VP(101̄0)/In₂Si₂O₇(110) interface by r2SCAN+rVV10 (remark: this method failed a lab check: work of separation) → ideal work of separation 1.05 J/m2